According to HSE06, N_i close to the Si(001)–Si₄O₅N₂ boundary (depth 1.5 Å in Si (interface 2), bonded to 3 Si in charge state +1 and to 2 Si in charge state -1) (remark: one site in one model; its rebonding leaves an atom further out short of a bond; this method missed its lab check) has an isotropic hyperfine coupling constant A_iso of the 29Si nucleus with the most spin density, charge state 0 of -201.2 MHz.
At the HSE06 (relaxed in HSE06) level, interstitial O in a-InGaZnO₄ at a reduced density of 4.75 g/cm³ (site where it relaxes to a peroxide ion in the 0 charge state, with one O coordinated to In at 2.17 and 2.25 Å and the other to Zn at 2.09 Å and In at 2.16 Å) (remark: a learned potential made the glass; not checked against measurements, and a related check on crystals missed; one site in one model; includes a lasting rearrangement of the glass) shows an effective two-electron correlation energy (U_eff) of -1.09 eV.
At the DD-RSH-CAM level, Pd in an interstitial position in wurtzite cadmium(II) selenide [P6₃mc, No. 186] (remark: a lower state may be missing; a further charge may be stable; this method missed its lab check) shows a minimum stable charge q_min of 0.00 e.
According to DD-RSH-CAM, P-site Te in zinc-blende aluminum monophosphide [F-43m, No. 216] (remark: a further charge may be stable; this method missed its lab check) has a max. stable charge state q of 1 e and a minimum stable charge q_min of 0.00 e.
According to r2SCAN, Be_i at the 90° As-core Shockley partial in cubic GaAs (gallium monoarsenide) [F-43m, No. 216] (Burgers vector 1/6⟨112⟩, line along ⟨110⟩, glide plane (111), core structure: glide set, with the double-period reconstruction, one defect per 16.0 Å of line) (remark: this method missed its lab check in Si) has an Eb to the dislocation (q = 0, Eb > 0 attractive) of 1.81 eV.
At the r2SCAN level, Sn substituting for Al at the Σ3 (111)[1-10] symmetric tilt grain boundary in CsCl-type RuAl (6.49 solute atoms per nm²) shows a shortest Sn-Ru contact of 2.74 Å, a shortest Sn-Al contact of 3.26 Å, a Sn solute Bader net charge of 0.58 e and a dilation normal to the GB plane relative to the clean GB of 0.32 Å.
According to RPBE on r2SCAN geometries, vacancy-mediated In diffusion in tetragonal Al₃Ru₂ [I4/mmm, No. 139] (substitutional on the Al site, paired with V_Al) (remark: not checked against measurements; an upper bound; activation energies built on it missed their lab check) has a migration barrier within the (001) plane of 1.27 eV, an upper bound on the barrier to 3D long-range migration, Em of 3.46 eV and an energy of the highest solute–vacancy exchange transition state above the lowest-energy solute–vacancy pair of 0.52 eV.
According to r2SCAN, an extra Ir atom in amorphous Y2O3 (Fermi level at mid-gap) (remark: not checked against measurements; a learned potential made the glass) has an energetically favored charge state of 1 e.
At the B3LYP-D4/C-PCM level, the first intermediate in the aqueous cleavage of the Si-Sb bond of Si(OH)3-SbH2 (a cluster model of antimony-doped silicon) by OH⁻ (3 further explicit waters, etchant at 1 mol/L, associative path; at this point: adduct) shows a r(Si–Sb_leaving) of 2.802 Å.
At the PBEsol on rescaled r2SCAN geometries level, a freestanding (010) thin film (t = 0.99 nm) of orthorhombic ZrSi₂ (zirconium disilicide) [Cmcm, No. 63] ([001] transport at 300 K, 6 atomic layers, two Si-terminated surfaces with an as-cut outer Si–Zr interlayer distance of 2.14 Å) (remark: not checked against measurements) shows a ballistic electrical conductance per unit transverse length of 10.4 G₀/nm, an area-normalized ballistic conductance of 0.823 ×10¹⁵ S/m², an area-normalized ballistic conductance relative to bulk of 2.18 and a conductivity relative to bulk at the same constant relaxation time of 1.44.
At the HSE06//r2SCAN+rVV10 level, the reaction OH(surface) + HBr(g) → Br(surface) + H2O(g) on GaN(0001) (initially 0.75 ML OH + 0.25 ML H₂O filling the Ga top sites) with 5.7 Br atoms per nm² in place of OH (cell area 1.05 nm²) (remark: not checked against measurements; a rebuilt layer, which a real surface needn't reach; the polar slab has an unscreened field; the starting surface has a lower form) shows a coverage-averaged reaction energy, 0 → this coverage of -0.65 eV and an average reaction energy from 2.9 per nm² to this coverage of -0.58 eV.
According to PBEsol, B1-phase GaN with Li occupying 2.08% and Si occupying 4.17% of cation sites (σ = 0, single SQS configuration, Ga₄₅Si₂LiN₄₈) (remark: the same calculation in r2SCAN+rVV10 missed its lab check) has a total energy relative to the wurtzite structure of 811.4 meV per formula unit.
At the r2SCAN+rVV10 level, the ligand transfer F* + Hacac → acac* + HF, which hands acac to a top Sn atom (originally bonded to 5 O and 1 F) on surface-fluorinated rutile-type SnO₂(110) with an areal F density of 9.3 nm⁻² (cell area 1.29 nm²) (remark: its electronic state is in doubt; sensitive to the slab's thickness) shows a zero-point energy correction to the pre-reaction adsorption energy of -0.03 eV.
At the LAK ΔSCF on r2SCAN geometries level, an O atom (of a hydroxyl; neighbours Zn at 2.08 Å (which has 5 O), In at 2.16 Å (6 O); H at 0.976 Å; 0.98 Å from the defect) at interstitial H (charge +1; as a hydroxyl; nearest metals In at 2.4 Å, In at 2.4 Å, Ga at 2.4 Å, Zn at 2.6 Å and Zn at 3.2 Å) in amorphous In-Ga-Zn oxide (In:Ga:Zn = 3:1:2) (remark: a learned potential made the glass; without the cell's charged background, about 0.2 eV higher per unit of positive charge) shows an O 1s binding energy relative to the average for oxygen in the defect-free film of 1.15 eV.
At the r2SCAN-D4/SMD//B3LYP-D4 level, aqueous Si-O scission with NH₂O⁻ as the etching species (Si(OSiH₃)₂(OH)-OSiH₃ cluster for SiO₂) (3 additional explicit H₂O, etchant at 1 mol L⁻¹, alternative pathway (associative) rather than the lowest found) (remark: this method missed its lab check) shows an effective activation Gibbs energy at 25 °C (maximum rise above the lowest preceding minimum, reactants included) of 82.4 kJ/mol.
At the ωB97X-D3(BJ) level, the product complex of the gas-phase protolysis NbCp(CO)4 + HCl → NbCl(CO)4 + CpH (S = 0) shows a d(H–C) for the bond formed by the reaction of 1.10 Å and a Mayer bond order of the new H–C bond made by the reaction of 0.94.
According to transition-state theory on r2SCAN+rVV10, one H2 molecule in amorphous Hf2Si2O5N2 (at one cell's bottleneck, in a ring of 3 Hf, 4 Si, 3 N and 4 O atoms, centred 1.86 Å from the nearest atom of the undisturbed glass, closest contact H to O 2.13 Å) (remark: not checked against measurements; a learned potential made the glass; uncertain by an order of magnitude or more; a real film may be far more permeable) has a decimal logarithm of the permeability P (mol m⁻¹ s⁻¹ Pa⁻¹) of that simulation cell in the dilute-gas limit at 25 °C of -27.7, a decimal logarithm of the permeability P (mol m⁻¹ s⁻¹ Pa⁻¹) of that simulation cell in the dilute-gas limit at 200 °C of -22.4, a decimal logarithm of the permeability P (mol m⁻¹ s⁻¹ Pa⁻¹) of that simulation cell in the dilute-gas limit at 400 °C of -19.6 and a decimal logarithm of the permeability P (mol m⁻¹ s⁻¹ Pa⁻¹) of that simulation cell in the dilute-gas limit at 900 °C of -16.7.
At the rev-vdW-DF2 level, an adatom of F on free-standing monolayer WSe2 (2H) under 2% biaxial tension (remark: not checked against measurements) shows a binding energy of the free neutral atom to the sheet (positive if bound) of 1.92 eV.
At the r2SCAN level, F-doped amorphous In-Zn-O (one F_O, In:Zn = 2:1) (charge +1, as a fluoride ion, with F bonded to Zn at 2.20 Å, In at 2.23 Å, Zn at 2.48 Å, In at 2.55 Å) (remark: a learned potential made the glass) shows a largest harmonic vibrational wavenumber with only the defect atoms free to move of 280 cm⁻¹ and a Bader charge on that F atom of -0.81 e.
At the r2SCAN level, a Zn atom (bonded to 3 O and 1 H; to 4 O without the defect; 1.82 Å from the defect) at an O vacancy with one H 2.2 Å away (charge -1; as H on metal; the missing O was bonded to 3 Ga; the metals nearest to the vacant site are Ga at 1.6 Å, Ga at 1.6 Å, Ga at 2.5 Å, Ga at 3.2 Å and Ga at 3.3 Å) in amorphous InGaZnO_x (In/Ga/Zn molar ratio 1/3/2) (remark: not checked against measurements; a learned potential made the glass; metals trap two of the electrons, and in HSE06 such forms are almost never as stable as charge +1; without the cell's charged background, about 0.2 eV higher per unit of positive charge; with the core hole its sign may differ) shows a Zn 1s BE shift (initial state only) vs. mean Zn BE of the defect-free film of -0.04 eV and a change in the atom's initial-state Zn 1s binding energy on introducing the defect of 0.38 eV.
At the r2SCAN level, a Ga atom (bonded to 4 O; 2.53 Å from the defect) at interstitial H (charge -1; as H on metal; nearest metals Ga at 1.5 Å, Zn at 2.1 Å, Ga at 2.5 Å, Ga at 2.8 Å and Ga at 2.9 Å) in amorphous Ga-Zn oxide (Ga:Zn = 5:1) (remark: such values missed their lab check; a learned potential made the glass; usually not the lowest form at this charge) shows a gallium-71 quadrupolar coupling C_Q of 12.7 MHz and an EFG asymmetry parameter η of 0.22.
According to optB88-vdW//rev-vdW-DF2, the reaction AlH2(dmap)* → AlH2* + dmap* on Al/Cu-terminated θ-CuAl2(101) (dmap: 1-dimethylamino-2-propoxide) (remark: the same calculation in rev-vdW-DF2 missed its lab check; the barrier may be far too high, as the path may not begin at the reactant's lowest pose; DFT didn't follow the whole path) has a transition-state level on the energy profile, with the gas-phase reactant as zero of -0.83 eV.
At the transition-state theory on r2SCAN+rVV10 level, the reaction Si-O + CH3OH → Si-OCH3 + H-O of one molecule with one Si-O bond in porous organosilicate glass (SiCOH) with a CH3:Si ratio of 2:3 (Si₂₇C₁₈O₄₅H₅₄ model) (one site chosen for a low-lying TS, d(Si–O) = 1.61 Å, ∠Si–O–Si = 148°, 4 O on the attacked Si, 2 Si on the leaving O) (remark: not checked against measurements; the glass is a bond-switching model; no tunnelling or back reaction) shows a log10 of the frequency factor in s⁻¹ at 900 °C, zero-point term included of 12.0.
According to rev-vdW-DF2//r2SCAN+rVV10, the reaction Zn* + F* + HCl(g) → ZnCl* + HF(g) at a top Zn atom (originally bonded to 5 F) on ZnF2(101) (1.32 nm² cell) (remark: not checked against measurements) has a reaction energy of ligand uptake of -0.39 eV.
At the r2SCAN ΔSCF on r2SCAN+rVV10 geometries level, an O atom (in HIOSb; bonded to H and Sb; accepting an H bond from O, donating an H bond to O) of the adsorbed product of the step O-SbI2* + H2O → O-SbI(OH)* + HI (earlier: SbI3 binds at O-H and loses I as HI) on α-cristobalite SiO2(101) with 4.9 single silanols per nm² (coverage 0.61 per nm²) (remark: not checked against measurements; the product may have lower forms) shows a ΔBE_initial(O 1s) vs. O bonded to 2 H in H₂O(g) of 0.81 eV.
At the HISS level, a Si vacancy near the HfO₂/Si(001) interface (in Si, 1.7 Å from interface 1 (upper Si(001) face in contact with HfO₂), site coordinated by 4 Si) (remark: one site in one model; one charge is only metastable; the defect moves or rebonds away from this site; includes a wider rearrangement of the stack; not converged with the cell's size; the same calculation in HSE06 missed its lab check) shows a 0/-1 CTL with respect to the VBM of Si of 1.93 eV.
According to transition-state theory with Eckart tunneling on ωB97M-V//ωB97X-D3(BJ), the gas-phase abstraction Co(tmeda)Cl2 + OH → Co(CH3N(CH2)CH2CH2N(CH3)CH3)Cl2 + H2O (tmeda: tetramethylethylenediamine) (remark: not checked against measurements; spin-contaminated; a far lower saddle may exist; overstated, as the saddle lies below the reactants) has a log10 k_HPL at 100 °C (k in cm³/molecule/s) of -10.4, a log10 k_HPL at 200 °C (k in cm³/molecule/s) of -11.1, a log10 k_HPL at 300 °C (k in cm³/molecule/s) of -11.5 and a log10 k_HPL at 400 °C (k in cm³/molecule/s) of -11.8.
At the r2SCAN ΔSCF on r2SCAN+rVV10 geometries level, a C atom (in C12H30HfN3; bonded to 2 H, N and C; one of 6 alike) of the adsorbed product of the step Si-H* + Hf(NEt2)4 → Si-Hf(NEt2)3* + HNEt2 on H-terminated Si(100)-(2×1) (one H per dimer atom) (areal coverage of 0.85 per square nanometer) (remark: not checked against measurements; the product may have lower forms) shows a core-level C 1s binding-energy shift (relative to C bonded to 2 H, N and C in gaseous Hf(NEt2)4, a mean over 8 such atoms) of 0.10 eV, an initial-state part of the C 1s shift (relative to C bonded to 2 H, N and C in gaseous Hf(NEt2)4, a mean over 8 such atoms) of 0.97 eV and a final-state (screening) part of the C 1s shift (relative to C bonded to 2 H, N and C in gaseous Hf(NEt2)4, a mean over 8 such atoms) of -0.87 eV.
At the r2SCAN level, interstitial B diffusion in tetragonal NbAl₃ (niobium trialuminide) [I4/mmm, No. 139] (B surrounded by 3 Al and 1 Nb at the rate-determining saddle point for three-dimensional diffusion) shows a partial charge on boron from Bader analysis of -2.35 e and a boron atomic volume V from Bader partitioning of 17.1 Å3.
According to RPBE//rev-vdW-DF2, SiHI₂* on Si-terminated C54-TiSi₂(111) precovered by Br* at 8.8 nm⁻² (A = 1.36 nm²) (remark: the same calculation in rev-vdW-DF2 missed its lab check on clean surfaces; the surface itself rearranges; the layer rearranges into a lower form than its reference; an adsorbed state may be short-lived; the layer has a lower arrangement that the search missed; the search may have missed a lower arrangement of the layer; may include a further rebuilding of the surface; the layer is metastable) has a formation energy referenced to gas-phase HI, SiH₄ and H₂ of 0.62 eV and a ΔE_ads relative to the clean surface (positive = weaker adsorption) of 2.09 eV.
At the r2SCAN level, Ti-site vanadium in tetragonal strontium titanium trioxide (charge state +1) shows a mean Bader charge per atom for 3 O atoms lying 1.8 Å from the defect center of -1.19 e, a mean Bader charge per atom for 3 O atoms lying 2.0 Å from the defect center of -1.27 e, a Bader atomic charge at a single Sr site (distance to defect centre: 3.3 Å) of 1.63 e, a mean Bader charge per atom for 7 Sr atoms lying 3.4 Å from the defect center of 1.63 e, a mean Bader charge per atom for 2 Ti atoms lying 3.9 Å from the defect center of 2.29 e and a Bader atomic charge at a single O site (distance to defect centre: 4.3 Å) of -1.29 e.
According to r2SCAN+rVV10, a gain peak (mostly the scissor of CH2 bonded to two C) in the infrared difference spectrum (after less before, reacting groups only, field normal to the surface, 20 cm-1 line width) of the step Ru(EtCp)2 → C14H17Ru* + H* (Ru(EtCp)2 dissociates at a C-H bond of an ethyl's CH3) on bare Ir(111) (1.0 nm² cell) (remark: not checked against measurements; the product may have lower forms) has a ΔIIR gained per cell (equal-height single line) of 1.6 km/mol.